Calculated properties

When the (1 0 0) surface plane of Pb$_{4}$S$_{3}$Se in No. 59 (t$_{film}$ = 10.5 Å) is calculated with HSE12, the IP is 4.63 eV.

When the (110) surface of Sr4Mg3Al in P4/mmm (8.6 Å film) is calculated with r2SCAN+rVV10 (remark: doubtful), the N(E) within ~0.2 eV of E$_{F}$ is 1.032 states/eV per atom.

When MoPt$_{3}$ in No. 194 is calculated with r2SCAN, the cell parameter a is 5.526 Å, the c is 4.613 Å, the theoretical density is 18.55 g/cm^3, the mean NN distance is 2.707 Å and the average distance d$_{avg}$ from Mo to the 12 nearest atoms is 2.772 Å.

We ran r2SCAN on a (001) slab of CaPdIn$_{2}$ (t ≈ 8 Å, outermost In atoms replaced with Cd) and found that its N(E) within ~0.2 eV of E$_{F}$ is 0.438 states/eV per atom.

When the (0 0 1) surface plane of Sc$_{2}$InN$_{3}$ in No. 63 (t$_{film}$ = 9.1 Å) is calculated with HSE06, the IP is 4.55 eV.

We ran r2SCAN on the (10$\bar{1}$1) surface plane of Na$_{2}$ThAs$_{2}$ in No. 164 (t$_{film}$ = 10.3 Å) and found that its E$_{surf}$ is 1.42 J m⁻².

We ran SCAN+rVV10 on HfAuAl in No. 194 and found that its N(E) within ~0.2 eV of E$_{F}$ is 0.588 states/eV per atom.

We ran N12 on ZnCdHg$_{4}$S$_{2}$Se$_{4}$ in No. 8 and found that its bulk modulus B is 52 GPa.